DFT results

Formula & Space group & System & experiment & Method & Result \\
\hline
ordered Sn$_{0.5}$Ge$_{0.3}$Si$_{0.2}$ & R3m, No. 160 & point defect Al$_{Sn}$ (next to 3 Ge and 1 Sn), 6.67% Al doping & - & r2SCAN & lattice parameter along the a axis 4.254 Å; c 53.07 Å; mean distance between the dopant and its 4 nearest neighbours 2.532 Å; change in cell volume per atom -1.591 % \\
ordered Cd$_{0.2}$Zn$_{0.8}$S$_{0.6}$Se$_{0.4}$ & Cm, No. 8 & - & - & LDA & lattice parameter along the a axis 6.721 Å; b-axis length 3.889 Å; c 16.15 Å; crystallographic density D$_x$ 4.990 g/cc; average nearest-neighbor distance 2.352 Å; average nearest-neighbor distance around S (CN = 4) 2.378 Å \\
GeSiW & P4/mmm, No. 123 & - & - & PBEsol & lattice parameter along the a axis 3.257 Å; c 8.015 Å \\
WO3 & Im-3 & Mo substituting for W, 1 in 8 & - & PBE & lattice parameter along the a axis 7.661 Å; mean distance between the dopant and its 6 nearest neighbours 1.912 Å; change in cell volume per atom -0.272 % \\
Ru$_5$Cu$_2$Al$_7$ intermetallic & P4/mmm, No. 123 & point defect Ge$_{Al}$ (site 2 of 4), 14.3% Ge doping & - & PBEsol & lattice parameter along the a axis 3.034 Å; c 20.05 Å; mean distance between the dopant and its 14 nearest neighbours 2.739 Å; change in cell volume per atom 0.574 % \\
ordered In$_{0.25}$Ga$_{0.25}$Al$_{0.5}$N & Pm, No. 6 & point defect Mg$_{Ga}$, site fraction 1/4 & - & PBEsol & lattice parameter along the a axis 5.300 Å; b-axis length 3.220 Å; c 5.602 Å; mean distance between the dopant and its 4 nearest neighbours 2.042 Å; change in cell volume per atom 0.692 % \\
ordered CoNiSi$_{0.5}$Ge$_{0.5}$ & Pm, No. 6 & point defect Au$_{Ni}$ (site 1 of 4), 25% Au doping & - & PBE & lattice parameter along the a axis 5.208 Å; b-axis length 3.775 Å; c 7.381 Å; mean distance between the dopant and its 13 nearest neighbours 2.702 Å; change in cell volume per atom 6.827 % \\
Fe$_4$NaSb$_{12}$ skutterudite & - & point defect Ni$_{Fe}$, 25% Ni doping & - & PBEsol & lattice parameter along the a axis 9.064 Å; mean distance between the dopant and its 6 nearest neighbours 2.560 Å; change in cell volume per atom -0.334 % \\
Fe$_2$CoAg intermetallic & Pmmm, No. 47 & - & - & PBE & lattice parameter along the a axis 2.752 Å; b-axis length 3.462 Å; c 5.595 Å; crystallographic density D$_x$ 8.676 g/cc; average nearest-neighbor distance 2.491 Å; min. internuclear distance 2.358 Å \\
ordered Cd$_{0.5}$Mg$_{0.5}$S$_{0.5}$Se$_{0.5}$ & Pmm2, No. 25 & - & - & r2SCAN & lattice parameter along the a axis 4.174 Å; b-axis length 4.193 Å; c 5.871 Å \\
ordered W$_{0.5}$Mo$_{0.5}$Se$_2$ & Pmma, No. 51 & - & - & rVV10 & lattice parameter along the a axis 13.15 Å; b-axis length 3.355 Å; c 5.812 Å \\
HgSe$_4$SiZn & I-4, No. 82 & point defect Bi$_{Si}$, site fraction 1/5 & - & PBEsol & lattice parameter along the a axis 5.484 Å; c 11.59 Å; mean distance between the dopant and its 4 nearest neighbours 2.731 Å; change in cell volume per atom 2.590 % \\
Pd5InAs & P4/mmm & - & a = 3.966, c = 6.931 Å (tetragonal) & PBEsol & lattice parameter along the a axis 3.988 Å; c 6.967 Å \\
ordered HfTe$_{1.5}$S$_{1.5}$ & - & 2D slab, biaxial strain ε$_∥$ = +1% & - & PBEsol & lattice parameter along the a axis 3.713 Å; b-axis length 5.962 Å; out-of-plane distance between the outermost atoms 6.391 Å \\
Ge$_2$Si & P3m1, No. 156 & - & - & r2SCAN & lattice parameter along the a axis 3.950 Å; c 9.667 Å \\
Ga2AlN3 & P3m1 & C substituting for N (site 1 of 6), 1 in 24 & - & PBEsol & lattice parameter along the a axis 3.158 Å; c 15.46 Å; mean distance between the dopant and its 4 nearest neighbours 1.956 Å; change in cell volume per atom 0.540 % \\
As$_5$In$_6$P & P2, No. 3 & point defect Sn$_{As}$ (site 3 of 3), site fraction 1/10 & - & LDA & lattice parameter along the a axis 6.005 Å; b-axis length 6.021 Å; c 9.611 Å; mean distance between the dopant and its 4 nearest neighbours 2.731 Å; change in cell volume per atom 1.718 % \\
Y$_2$Sc$_2$Si$_3$ (yttrium scandium silicide) & P-6m2, No. 187 & point defect Ge$_{Si}$ (8-fold site), site fraction 1/12 & - & PBEsol & lattice parameter along the a axis 4.713 Å; c 8.968 Å; mean distance between the dopant and its 8 nearest neighbours 2.916 Å; change in cell volume per atom 0.256 % \\
S$_2$SeZr & - & point defect Ta$_{Zr}$ (next to 4 S and 4 Se) in a sheet, site fraction 1/8 & - & r2SCAN & lattice parameter along the a axis 3.664 Å; b-axis length 5.215 Å; out-of-plane distance between the outermost atoms 6.166 Å; mean distance between the dopant and its 8 nearest neighbours 2.630 Å; per-atom area change ΔA/A$_0$ -2.383 % \\
GeSb$_2$Se$_2$Te$_2$ & - & 2D slab & - & rVV10 & lattice parameter along the a axis 4.176 Å; out-of-plane distance between the outermost atoms 11.01 Å \\
SnSi$_2$ (tin silicide) & Imm2, No. 44 & - & - & PBEsol & lattice parameter along the a axis 4.096 Å; b-axis length 12.29 Å; c 5.810 Å; crystallographic density D$_x$ 3.971 g/cc; average nearest-neighbor distance 2.433 Å; shortest distance between non-H atoms 2.349 Å \\
FeCoB (iron cobalt boride) & Ima2, No. 46 & - & - & PBE & lattice parameter along the a axis 4.204 Å; b-axis length 5.043 Å; c 5.036 Å; crystallographic density D$_x$ 7.814 g/cc; average nearest-neighbor distance 2.132 Å; min. internuclear distance 2.102 Å \\
NaSbO2 & C2/c & - & - & r2SCAN & lattice parameter along the a axis 7.512 Å; b-axis length 7.527 Å; c 5.543 Å \\
sinoite (disilicon dinitride oxide) & - & point defect C$_{N}$, site fraction 1/12 & - & PBE & lattice parameter along the a axis 8.978 Å; b-axis length 5.580 Å; c 4.935 Å; mean distance between the dopant and its 3 nearest neighbours 1.820 Å; change in cell volume per atom 1.437 % \\